Simulation summary

| compound | space group | case | method | electron work function [eV] | observed |
|---|---|---|---|---|---|
| VCrGaN | No. 62 | (102) facet | r2SCAN | 4.30 | - |
| Mo2MnB4 | No. 71 | (001) facet | r2SCAN | 4.94 | - |
| Ti2Fe3Al | No. 63 | (010) facet | r2SCAN | 4.20 | - |
| NaPd2Pb | Fm-3m | (331) surface | r2SCAN+rVV10 | 3.34 | - |
| Nd6Fe2Ga | No. 71 | (010) facet | r2SCAN | 2.69 | - |
| RuO2 | Pbcn | (111) surface | r2SCAN | 5.31 | RuO2 (tetragonal, P42/mnm): work function 5.2 eV |
| AgNiO3 | R-3 | (01-12) surface | r2SCAN | 6.04 | - |
| Zr2Nb4Mn7 | No. 166 | (10-17) facet | r2SCAN | 3.65 | - |
| antifluorite dirhodium phosphide | - | (110) facet | r2SCAN | 4.80 | - |
| MgCu2-type ScNi2 | - | (311) facet, without spin polarization | r2SCAN | 3.91 | - |
| La2Pd17 | No. 166 | (01-12) facet | r2SCAN | 4.63 | - |
| CoSe2 | Pbca | (010) surface | r2SCAN | 4.83 | - |
| Sc4Co2Pd5Sn4 | P-42m | (001) surface | r2SCAN | 3.92 | - |
| Co2SiB | No. 4 | (101) facet | r2SCAN | 4.70 | - |
| InSn3Sb | No. 74 | (107) facet | r2SCAN+rVV10 | 4.70 | - |
| LiMn2In | No. 216 | (110) facet | r2SCAN | 4.14 | - |
| ScRe2Os2B3C2 | No. 194 | (10-10) facet | r2SCAN | 4.38 | - |
| Y2VMnC3 | No. 12 | (101) facet | r2SCAN | 3.11 | - |
| HfMnP | Pnma | (210) surface | r2SCAN | 4.05 | - |
| ZrMoN2 | P63/mmc | (10-15) surface | r2SCAN | 3.72 | - |
| TaNb4Fe4Si4 | No. 87 | (121) facet | r2SCAN | 4.43 | - |
| Cu3ZnTe4 | No. 8 | (010) facet | r2SCAN+rVV10 | 5.12 | - |
| Mn3Cu2 | No. 139 | (103) facet | r2SCAN | 3.85 | - |
| tricobalt boride | No. 63 | (010) facet | r2SCAN | 4.79 | - |